Relaxed structures from a DFT study of a free-standing (111) film of 5 cation layers cut from cubic P-43m ZrO2; at -4.5% biaxial strain, bare

They can include metastable forms, forms that only their symmetry keeps from distorting, and reference structures, such as a clean host or a free molecule. Many lattices were held, and may come from another functional. Learned potentials proposed many of the starting structures, and made any amorphous part.

A bulk crystal (ZrO2), relaxed in r2SCAN+rVV10 with the lattice of the film's plane held:
{"group": "R3m", "cell": {"a": 6.893, "c": 9.518}, "sites": [["O", "3a", 0, 0, 0.2789], ["O", "3a", 0, 0, 0.7651], ["O", "9b", 0.0311, 0.5155, 0.2377], ["O", "9b", 0.032, 0.516, 0.7461], ["Zr", "3a", 0, 0, 0.9806], ["Zr", "9b", 0.0043, 0.5022, 0.0079]]}

A film (40 O and 20 Zr atoms), relaxed in r2SCAN+rVV10:
60
Lattice="6.893 0 0 3.4465 5.9695 0 0 0 29.3" pbc="T T F"
O 2.968 0.278 6.982
O 4.691 3.262 6.982
O 6.699 0.112 7.243
O 8.422 3.097 7.243
Zr 4.834 1.186 7.743
Zr 6.558 4.171 7.742
Zr 1.375 1.196 8.137
Zr 3.098 4.181 8.137
O 6.409 2.269 8.588
O 8.132 5.254 8.588
O 3.358 2.041 8.942
O 5.081 5.026 8.942
O 1.283 1.25 10.26
O 3.006 4.235 10.26
O 5.174 0.993 10.712
O 6.897 3.977 10.712
Zr 3.303 2.073 11.029
Zr 5.026 5.058 11.029
Zr 6.674 2.117 11.538
Zr 8.397 5.102 11.538
O 3.076 0.214 11.868
O 4.799 3.199 11.868
O 1.827 2.925 12.294
O 3.55 5.91 12.294
O 6.607 2.156 13.63
O 8.33 5.141 13.63
O 3.641 1.878 14.082
O 5.365 4.863 14.082
Zr 1.765 2.961 14.376
Zr 3.488 5.946 14.376
Zr 3.407 0.023 14.926
Zr 5.13 3.008 14.926
O 1.53 1.107 15.22
O 3.253 4.092 15.22
O 5.458 0.829 15.672
O 7.181 3.814 15.672
O 3.345 0.059 17.008
O 5.068 3.044 17.008
O 2.095 2.771 17.433
O 3.818 5.755 17.433
Zr 5.391 0.868 17.764
Zr 7.114 3.853 17.764
Zr 1.869 0.911 18.272
Zr 3.592 3.896 18.272
O 6.89 1.992 18.59
O 8.613 4.977 18.59
O 3.888 1.735 19.041
O 5.611 4.72 19.041
O 1.813 0.944 20.359
O 3.536 3.928 20.359
O 5.654 0.716 20.712
O 7.377 3.701 20.712
Zr 3.795 1.789 21.164
Zr 5.518 4.774 21.164
Zr 7.227 1.797 21.557
Zr 8.951 4.781 21.557
O 5.365 2.872 22.057
O 7.088 5.857 22.057
O 2.203 2.708 22.318
O 3.926 5.693 22.318

A film (40 O and 20 Zr atoms), relaxed in r2SCAN+rVV10:
60
Lattice="6.893 0 0 3.4465 5.9695 0 0 0 29.4" pbc="T T F"
O 3.925 0.277 7.014
O 2.202 3.261 7.014
O 0.193 0.112 7.276
O 5.363 3.096 7.276
Zr 2.057 1.19 7.774
Zr 7.227 4.174 7.773
Zr 5.519 1.197 8.172
Zr 3.796 4.182 8.172
O 7.376 2.269 8.619
O 5.653 5.254 8.618
O 3.534 2.04 8.976
O 8.704 5.025 8.976
O 5.613 1.25 10.296
O 3.89 4.235 10.296
O 1.718 0.991 10.754
O 6.888 3.976 10.754
Zr 3.591 2.073 11.065
Zr 8.761 5.057 11.065
Zr 7.113 2.117 11.584
Zr 5.39 5.101 11.584
O 3.819 0.214 11.906
O 2.095 3.199 11.906
O 5.065 2.923 12.336
O 10.235 5.907 12.336
O 7.181 2.154 13.676
O 5.457 5.138 13.677
O 3.25 1.873 14.134
O 8.419 4.858 14.134
Zr 5.127 2.957 14.419
Zr 10.297 5.942 14.419
Zr 3.486 0.02 14.982
Zr 1.763 3.005 14.982
O 5.363 1.103 15.266
O 3.64 4.088 15.266
O 1.433 0.824 15.724
O 6.602 3.808 15.724
O 3.549 0.056 17.064
O 1.825 3.04 17.064
O 4.795 2.764 17.494
O 9.965 5.749 17.494
Zr 1.5 0.862 17.816
Zr 6.67 3.847 17.816
Zr 5.023 0.906 18.335
Zr 3.299 3.89 18.335
O 6.895 1.987 18.646
O 5.172 4.972 18.646
O 3.001 1.729 19.104
O 8.171 4.714 19.104
O 5.081 0.939 20.424
O 3.358 3.924 20.424
O 1.239 0.711 20.782
O 6.409 3.696 20.782
Zr 3.096 1.783 21.228
Zr 8.266 4.768 21.228
Zr 6.559 1.79 21.626
Zr 4.835 4.775 21.627
O 8.422 2.868 22.125
O 6.699 5.853 22.125
O 4.69 2.703 22.386
O 9.86 5.688 22.386

A film (40 O and 20 Zr atoms), relaxed in r2SCAN+rVV10 with its symmetry held:
60
Lattice="6.893 0 0 3.4465 5.9695 0 0 0 28.4" pbc="T T F"
O 3.447 0.102 6.99
O 1.811 2.934 6.99
O 5.082 2.934 6.99
O 0 0 7.211
Zr 6.893 3.98 7.577
Zr 1.714 0.99 7.997
Zr 5.179 0.99 7.997
Zr 3.447 3.99 7.997
O 6.893 2.193 8.697
O 5.345 4.873 8.697
O 8.441 4.873 8.697
O 3.447 1.99 8.821
O 1.579 0.912 10.151
O 5.314 0.912 10.151
O 3.447 4.147 10.151
O 6.893 3.98 10.603
Zr 3.447 1.99 10.893
Zr 6.893 2.016 11.101
Zr 5.192 4.962 11.101
Zr 8.594 4.962 11.101
O 3.447 0.197 11.827
O 1.894 2.886 11.827
O 4.999 2.886 11.827
O 0 0 11.976
O 6.893 2.168 13.311
O 5.324 4.885 13.311
O 8.462 4.885 13.311
O 3.447 1.99 13.713
Zr 0 0 14.034
Zr 3.447 0.016 14.269
Zr 1.737 2.977 14.269
Zr 5.156 2.977 14.269
O 1.559 0.9 14.981
O 5.334 0.9 14.981
O 3.447 4.169 14.981
O 6.893 3.98 15.159
O 3.447 0.162 16.472
O 1.863 2.904 16.472
O 5.03 2.904 16.472
O 0 0 16.867
Zr 6.893 3.98 17.228
Zr 1.72 0.993 17.415
Zr 5.173 0.993 17.415
Zr 3.447 3.984 17.415
O 6.893 2.161 18.147
O 5.318 4.889 18.147
O 8.468 4.889 18.147
O 3.447 1.99 18.311
O 1.61 0.93 19.584
O 5.283 0.93 19.584
O 3.447 4.11 19.584
O 6.893 3.98 19.893
Zr 3.447 1.99 20.457
Zr 6.893 1.983 20.461
Zr 5.163 4.978 20.461
Zr 8.623 4.978 20.461
O 3.447 0.105 21.298
O 1.814 2.932 21.298
O 5.079 2.932 21.298
O 0 0 21.41

A film (40 O and 20 Zr atoms), relaxed in r2SCAN+rVV10:
60
Lattice="6.893 0 0 3.4465 5.9695 0 0 0 29.4" pbc="T T F"
O 1.723 2.432 7.01
O 5.167 2.432 7.01
O 3.447 5.747 7.271
O 6.894 5.746 7.27
Zr 3.45 3.594 7.77
Zr 6.896 3.594 7.767
Zr 1.724 0.592 8.167
Zr 5.17 0.592 8.167
O 5.171 4.417 8.614
O 8.617 4.417 8.614
O 3.447 1.888 8.972
O 6.893 1.89 8.971
O 1.722 0.482 10.292
O 5.17 0.482 10.293
O 3.446 3.984 10.749
O 6.892 3.985 10.752
Zr 3.445 1.821 11.06
Zr 6.892 1.822 11.06
Zr 5.169 4.719 11.581
Zr 8.616 4.719 11.581
O 1.722 2.554 11.902
O 5.168 2.554 11.902
O 3.445 0.121 12.333
O 6.892 0.121 12.333
O 5.167 4.642 13.674
O 8.614 4.642 13.674
O 3.444 2.218 14.134
O 6.89 2.218 14.134
Zr 3.444 0.05 14.416
Zr 6.89 0.05 14.416
Zr 1.721 2.94 14.982
Zr 5.167 2.94 14.982
O 1.721 0.771 15.264
O 5.167 0.771 15.264
O 3.444 4.317 15.724
O 6.891 4.317 15.724
O 1.72 2.868 17.065
O 5.167 2.868 17.065
O 3.443 0.436 17.497
O 6.89 0.436 17.496
Zr 3.443 4.24 17.817
Zr 6.89 4.24 17.817
Zr 1.72 1.168 18.339
Zr 5.167 1.168 18.339
O 5.167 4.974 18.647
O 8.613 4.974 18.647
O 3.443 2.508 19.107
O 6.89 2.507 19.107
O 1.72 1.101 20.428
O 5.166 1.101 20.428
O 3.443 4.543 20.787
O 6.889 4.543 20.786
Zr 3.443 2.398 21.232
Zr 6.89 2.398 21.232
Zr 5.166 5.366 21.632
Zr 8.612 5.366 21.632
O 5.166 3.213 22.129
O 8.613 3.213 22.129
O 3.444 0.558 22.39
O 6.89 0.558 22.39
